Calculated properties

Q: What does HSE06 give for Cs2PdHg2Cl8 (space group C2/m) (remark: doubtful)?
A: The directionally averaged hole effective mass (harmonic mean) is 5.224 m₀.

Task: estimate the r2SCAN result for NaBa4Ta3O12 (space group Im-3m) (sheared by +3% between the [110] and [001] axes) (remark: doubtful: the result may have an error that comes from the set-up or the analysis).
Answer: directionally averaged hole effective mass (harmonic mean) 1.116 m₀

Task: estimate the SCAN result for ZrSi2O6 (space group C222) (at p = 5 GPa) (remark: doubtful).
Answer: directionally averaged hole effective mass (harmonic mean) 1.732 m₀

Q: What does LAK give for Pb3In4O9 (space group R32)?
A: The directionally averaged hole effective mass (harmonic mean) is 1.708 m₀.